{"formula": "Ru", "sg": "P6_3/mmc", "case": "foreign Co atom on the (0001) crystal face, B ledge (close-packed, triangular-microfacet riser) in an alternating A/B step train on the (01-19) vicinal plane, not reconstructed, 10.5 Å mean terrace width, one Co for each 8.1 Å of ledge, fcc-hollow cobalt adatom on the terrace", "xc": "PBEsol", "remark": "not checked against measurements; on a coarse k-mesh", "E − E(adatom at its most stable terrace site) [eV]": 0.26}